Q: What does r²SCAN give for Rb₂Bi(IO₃)₅ [Aem2]?
A: The bandgap pressure coefficient α_P is -55.2 meV/GPa, the calculated V(dE_g/dV) is 1.52 eV, the calculated direct-gap volume deformation potential a_V is 1.92 eV and the bulk modulus (K) is 27.6 GPa.

Task: estimate the r2SCAN+U result for NiMnO(BO3) [Pc].
Answer: bandgap pressure coefficient α_P -1.8 meV/GPa, calculated V(dE_g/dV) 0.28 eV, calculated direct-gap volume deformation potential a_V -0.44 eV, relative change in magnetic moment per unit volumetric strain, (dM/M)/(dV/V) 0.19 and bulk modulus (K) 155 GPa

Task: estimate the r2SCAN+rVV10 result for LaY₂In₃Te₆ [C2/m].
Answer: bandgap pressure coefficient α_P -207 meV/GPa, calculated V(dE_g/dV) 6.72 eV, calculated direct-gap volume deformation potential a_V 3.75 eV and bulk modulus (K) 32.5 GPa

Task: estimate the r²SCAN result for CuAuGa₂Se₄ [I4̄].
Answer: bandgap pressure coefficient α_P 60.8 meV/GPa, calculated V(dE_g/dV) -4.10 eV, calculated direct-gap volume deformation potential a_V -4.10 eV and bulk modulus (K) 67.5 GPa

Q: What does r²SCAN give for Cu₂GaAlO₄ [P3̄m1]?
A: The bandgap pressure coefficient α_P is 23.8 meV/GPa, the calculated V(dE_g/dV) is -4.13 eV, the calculated direct-gap volume deformation potential a_V is -5.19 eV and the bulk modulus (K) is 173 GPa.

Task: estimate the r2SCAN+U result for ZnMn₂F₆ [Pnnm].
Answer: bandgap pressure coefficient α_P -31.5 meV/GPa, calculated V(dE_g/dV) 1.49 eV, calculated direct-gap volume deformation potential a_V 1.55 eV, relative change in magnetic moment per unit volumetric strain, (dM/M)/(dV/V) 0.04 and bulk modulus (K) 47.4 GPa

Q: What does r²SCAN give for Ba3InRu2O9 [P63/mmc]?
A: The bandgap pressure coefficient α_P is 14.9 meV/GPa, the calculated V(dE_g/dV) is -1.99 eV, the calculated direct-gap volume deformation potential a_V is -2.20 eV, the relative change in magnetic moment per unit volumetric strain, (dM/M)/(dV/V) is 0.11 and the bulk modulus (K) is 134 GPa.

Q: What does r²SCAN give for Ba₂InAlO₅ [P6₃/mmc]?
A: The bandgap pressure coefficient α_P is -4.5 meV/GPa, the calculated V(dE_g/dV) is 0.49 eV, the calculated direct-gap volume deformation potential a_V is 0.49 eV and the bulk modulus (K) is 108 GPa.

Task: estimate the r2SCAN+rVV10 result for Cs₂Ag₂ZrTe₄ [C222].
Answer: bandgap pressure coefficient α_P -104 meV/GPa, calculated V(dE_g/dV) 2.35 eV, calculated direct-gap volume deformation potential a_V 1.36 eV and bulk modulus (K) 22.5 GPa

Q: What does r2SCAN+U give for CoMnP₄O₁₂ [C2/c]?
A: The bandgap pressure coefficient α_P is -24.7 meV/GPa, the calculated V(dE_g/dV) is 1.48 eV, the calculated direct-gap volume deformation potential a_V is 1.48 eV, the relative change in magnetic moment per unit volumetric strain, (dM/M)/(dV/V) is 0.01 and the bulk modulus (K) is 59.9 GPa.

Task: estimate the r2SCAN+rVV10 result for SnBS3 [P21/c].
Answer: bandgap pressure coefficient α_P -117 meV/GPa, calculated V(dE_g/dV) 2.45 eV, calculated direct-gap volume deformation potential a_V 2.12 eV and bulk modulus (K) 21.0 GPa

Task: estimate the r2SCAN+U result for Y₃CoO₆ [Cmc2₁].
Answer: bandgap pressure coefficient α_P -4.9 meV/GPa, calculated V(dE_g/dV) 0.70 eV, calculated direct-gap volume deformation potential a_V 0.54 eV, relative change in magnetic moment per unit volumetric strain, (dM/M)/(dV/V) 0.03 and bulk modulus (K) 141 GPa

Task: estimate the r2SCAN+U result for FeTiF₆ [P1̄].
Answer: bandgap pressure coefficient α_P 4.8 meV/GPa, calculated V(dE_g/dV) -0.06 eV, calculated direct-gap volume deformation potential a_V -0.10 eV, relative change in magnetic moment per unit volumetric strain, (dM/M)/(dV/V) 0.01 and bulk modulus (K) 12.4 GPa

Q: What does r²SCAN give for LiAl(CN₂)₂ [Pbcn]?
A: The bandgap pressure coefficient α_P is -20.3 meV/GPa, the calculated V(dE_g/dV) is 1.82 eV, the calculated direct-gap volume deformation potential a_V is 1.33 eV and the bulk modulus (K) is 89.3 GPa.

Q: What does r²SCAN give for Ca₂LaNbO₆ [Pc]?
A: The bandgap pressure coefficient α_P is 7.3 meV/GPa, the calculated V(dE_g/dV) is -1.01 eV, the calculated direct-gap volume deformation potential a_V is -0.80 eV and the bulk modulus (K) is 138 GPa.

Q: What does r2SCAN+U give for ZnNiFe₄O₈ [R3m]?
A: The bandgap pressure coefficient α_P is -18.5 meV/GPa, the calculated V(dE_g/dV) is 3.40 eV, the calculated direct-gap volume deformation potential a_V is 1.70 eV, the relative change in magnetic moment per unit volumetric strain, (dM/M)/(dV/V) is 0.06 and the bulk modulus (K) is 184 GPa.

Task: estimate the r²SCAN result for BiGaGeO₅ [C2/c].
Answer: bandgap pressure coefficient α_P 19.3 meV/GPa, calculated V(dE_g/dV) -2.47 eV, calculated direct-gap volume deformation potential a_V -2.60 eV and bulk modulus (K) 128 GPa

Task: estimate the r²SCAN result for RbAuC₂ [P4/mmm].
Answer: bandgap pressure coefficient α_P -85.5 meV/GPa, calculated V(dE_g/dV) 1.69 eV, calculated direct-gap volume deformation potential a_V 1.75 eV and bulk modulus (K) 19.8 GPa

Task: estimate the r²SCAN result for CdAl₄O₇ [C2/c].
Answer: bandgap pressure coefficient α_P 52.6 meV/GPa, calculated V(dE_g/dV) -7.33 eV, calculated direct-gap volume deformation potential a_V -7.33 eV and bulk modulus (K) 140 GPa

Task: estimate the r2SCAN+rVV10 result for C₁₂H₂₀N₁₄Ni [P1̄].
Answer: bandgap pressure coefficient α_P -85.8 meV/GPa, calculated V(dE_g/dV) 1.55 eV, calculated direct-gap volume deformation potential a_V 1.55 eV and bulk modulus (K) 18.1 GPa

Q: What does r²SCAN give for DyMoB₄ [Pbam] (remark: 4f levels left out)?
A: The bandgap pressure coefficient α_P is -4.8 meV/GPa, the calculated V(dE_g/dV) is 1.07 eV, the calculated direct-gap volume deformation potential a_V is 0.65 eV and the bulk modulus (K) is 224 GPa.

Task: estimate the r²SCAN result for RhGeTe [Pbca].
Answer: bandgap pressure coefficient α_P 0.6 meV/GPa, calculated V(dE_g/dV) -0.08 eV, calculated direct-gap volume deformation potential a_V 0.80 eV and bulk modulus (K) 118 GPa

Task: estimate the r²SCAN result for Al2CrS4 [P-1].
Answer: bandgap pressure coefficient α_P -68.6 meV/GPa, calculated V(dE_g/dV) 4.48 eV, calculated direct-gap volume deformation potential a_V 3.48 eV, relative change in magnetic moment per unit volumetric strain, (dM/M)/(dV/V) 0.32 and bulk modulus (K) 65.3 GPa

Task: estimate the r2SCAN+U result for V₂SbO₆ [P4₂nm].
Answer: bandgap pressure coefficient α_P -7.5 meV/GPa, calculated V(dE_g/dV) 1.74 eV, calculated direct-gap volume deformation potential a_V 1.94 eV, relative change in magnetic moment per unit volumetric strain, (dM/M)/(dV/V) 0.27 and bulk modulus (K) 232 GPa